First-principles data

r2SCAN+rVV10 predicts that a nanosheet of orthorhombic vanadium(III) oxide chloride (VOCl) (space group Pmmn, #59) (1-layer-thick film) has a valence band maximum below the vacuum level of 5.8 eV.